Calculations on ZnSiN2 (P21/c) (-1.5% biaxial strain in the (001) plane) with HSE06 yield a computed smallest direct gap of 4.702 eV. Calculations on CoIr3Ni2Si3 (P3m1, no. 156) with PBE yield a spin polarisation near the Fermi level of -19.90 % and a largest spin moment on one atom of 1.897 μB. With PBE, we obtain for ZrHf3Si4 (Pmmm, no. 47) a density of states within about 0.2 eV of the Fermi level of 0.428 states/eV per atom. With CHGNet 0.3.0 (machine-learned potential), we obtain for MnRuO3 (R3c) (-1% biaxial strain in the (0001) plane) an energy relative to the unstrained cell of 0.631 meV/atom and a mean in-plane stress, positive in tension of -0.964 GPa. Calculations on MgZnSn2O6 (Cm) with PW91 yield a mean electron effective mass of 0.25 m_e. Calculations on VTaSe4 (Cmmm, no. 65) with optB88-vdW yield a density of states within about 0.2 eV of the Fermi level of 0.712 states/eV per atom, a spin polarisation near the Fermi level of 71.69 % and a largest spin moment on one atom of 1.631 μB. With PET-OMat-S (machine-learned potential), we obtain for Cu4SiCO6 (C2) (at 2 GPa) a volume of 14 Å³/atom. With LDA, we obtain for CoAgSi2 (Pmc21, no. 26) (-1% biaxial strain in the (100) plane) a density of states within about 0.2 eV of the Fermi level of 0.361 states/eV per atom.